Simulation summary

formula & theory & remark & sample-to-sample σ of the long-range E$_m$ referenced to the deepest site, q = +1 [eV] \\
\hline
interstitial hydrogen in amorphous InGaZnO$_4$ quenched at 270 K/ps & HISS & a learned potential made the glass; the activation energy is too high, to judge by measurements & 0.22 \\
amorphous SnO$_2$ containing an H_i defect & DD-PBE0 & a learned potential made the glass; the activation energy is too high, to judge by measurements on In-Ga-Zn oxides & 0.19 \\
amorphous Ga$_2$O$_3$ containing an H_i defect & HSE06 (relaxed in HSE06) & a learned potential made the glass; the activation energy is too high, to judge by measurements & 0.19 \\
H_i defect in amorphous In-Ga-Zn oxide, cation ratio In:Ga:Zn = 1:3:2 & DD-PBE0 & a learned potential made the glass; the activation energy is too high, to judge by measurements & 0.14 \\